DFT results

Formula	Space group	Theory	Remark	Result	experimental value
Ru2MgY2	P4/mbm, tetragonal	r²SCAN	-	ΔH_f -0.2 eV atom⁻¹	-
Sn4ZnAu3Ca2	P-4m2, tetragonal	r²SCAN	-	real part of the relative permittivity at 633 nm 2.7; imaginary part of the dielectric constant at a wavelength of 633 nm 20	-
Zr4HfMg2	Cmmm, orthorhombic	r²SCAN	-	reflectance at a wavelength of 450 nm 59 %; reflectance at a wavelength of 550 nm 61 %; reflectance at a wavelength of 633 nm 64 %; reflectance at a wavelength of 650 nm 64 %	-
Au2RhNb2	Immm, orthorhombic	r²SCAN	-	DOS(E_F) (with SOC) 0.63 per eV per atom	-
Y3Au2Ga3	Cmcm	r²SCAN	-	L* value 74; color coordinate a* 2; CIELAB b* 6; colour coordinate C* (CIELAB) 7	-
barium metasilicate	C2/c, monoclinic	r²SCAN	-	rigidity modulus 33.6 GPa; Young modulus 86.8 GPa; Poisson ratio (ν) 0.29; volumetric mass density 4.14 g/cm3; bulk modulus −V(∂P/∂V) 66.9 GPa; universal anisotropy index A^U 0.36	BaSiO3 (P212121): density = 4.4 g/cm³
Ho2Sb5	P21/m, monoclinic	r2SCAN+rVV10	4f levels left out	bandgap calculated with spin–orbit coupling (SOC) 0.00 eV	-
ScInO3	P63/mmc	r²SCAN	-	electron effective mass in the ab plane 0.33 mₑ; electron effective mass along the c axis 0.32 mₑ	-
PtIrB	Fdd2, orthorhombic	r²SCAN	-	bare Drude plasma energy 3.93 eV; minimum unscreened ħω_p over polarizations 2.75 eV; −Re(ε)/Im(ε) at a wavelength of 633 nm 0.06; solar absorptance of an opaque sample 40 %; visible light transmittance of a 10 nm film 25 %; hyperbolic bandwidth 0.00 eV	-
Pd2Ni2Ti2ZrAs4	Pm, monoclinic	r²SCAN	-	ΔH_f -0.8 eV atom⁻¹	-
PaRbCs2O4	P2/m, monoclinic	HSE	-	calculated E_g 3.5 eV	-
Rb2MnNp2S6	C2/m	r2SCAN+rVV10	-	ΔH_f -1.6 eV atom⁻¹	-